First-principles data

At the HSE level, the neutral Ir_Pd defect (4-fold site) in Ca2IrPd3Ga4 in P-4m2 (30-atom simulation cell, with respect to the elemental phases) (remark: doubtful: it includes the strain energy of another functional's geometry) shows a formation energy E_f of 0.4 eV.
According to HSE, the neutral V_Zn defect in Zn3InAlSe6 in R3 (33 atoms/cell) has a theoretical largest eigenvalue gap in the neighborhood of the Fermi level of 1.912 eV and a theoretical energy separation between the highest filled and lowest empty states of 1.912 eV.
At the r2SCAN+D3(BJ) level, the neutral Vac_O defect (next to 2 Ti and 1 V) in TiVO4 in Pmc2_1 (24-atom simulation cell, with respect to the elemental phases) (remark: doubtful: it includes the strain energy of another functional's geometry) shows a formation energy E_f of 5.0 eV.
According to PBEsol+DMFT, the Co_Hg defect in beta-mercuric sulfide in F-43m (1 of 16 replaced) has a largest persistent d-electron local moment in the paramagnet of 2.779 μB and a largest unscreened (instantaneous) d-shell local moment of 2.832 μB.
According to HSE, Zr substituting for Ta in TaNb2Ge6 in C222 (1 in 4) has a density of electronic states g(E) within roughly 0.4 eV on either side of the Fermi level of 0.274 states/eV per atom.
According to RPA@r2SCAN, MgIn2SiO6 in I4/m has a ΔH_f of -2.2 eV atom⁻¹.
According to PBEsol+DMFT, the Mo_Co defect in Co2AlSi2 in P-3m1 (5.56% Mo doping) has a largest persistent d-electron local moment in the paramagnet of 0.177 μB and a largest unscreened (instantaneous) d-shell local moment of 1.675 μB.
According to GGA-PBEsol, a neutral Y-on-Al antisite in Y3MnAl3Ge2 in P-62m (27-atom cell) (remark: not the ground state; doubtful) has a density of electronic states g(E) within roughly 0.4 eV on either side of the Fermi level of 0.514 states/eV per atom, a degree of spin polarisation around E_F of -14.18 %, a net spin magnetic moment per cell of 1.897 μB and a maximum site-projected spin moment of 2.236 μB.
At the GGA-PBEsol level, the P_B defect in IrNi2InB in P2/m (1 of 6 replaced) shows a lattice parameter a of 3.998 Å, a lattice parameter b of 3.917 Å, a length of lattice vector c of 4.116 Å, a mean dopant–neighbour distance over the 6 closest atoms of 2.199 Å and a per-atom volume change ΔV/V_0 of 2.524 %.
According to GGA-PBEsol, the neutral Cu_i defect in magnesium telluride (MgTe) in P4_2/mnm (32-atom cell, Mg-rich growth conditions) has a formation energy E_f of 2.2 eV.
At the r²SCAN level, PtTiNb2S8 in P3m1 shows a density of electronic states g(E) within roughly 0.4 eV on either side of the Fermi level of 0.347 states/eV per atom.
According to r²SCAN, the (101) face of Mn2Co4Ga2C in I4/mmm (8.4 Å slab) has a net magnetization of 1.3 μB/atom.
According to r²SCAN, the Si_Ga defect in Y2Cu4GaAl3 in P-4m2 (1 of 4 replaced) has a density of electronic states g(E) within roughly 0.4 eV on either side of the Fermi level of 0.435 states/eV per atom.
According to HSE, the (010) face of Y6BiSe5 in C2/m (12.3 Å slab) has a theoretical E_g of 0.0 eV.
At the MACE-MPA-0 (machine-learned potential) level, the (100) face of MgZn2S3 in Cmc2_1 (11.6 Å slab) shows a surface formation energy of 0.4 J/m².
At the r²SCAN level, K2NiCl5 in I4mm shows a bulk elastic modulus of 16 GPa.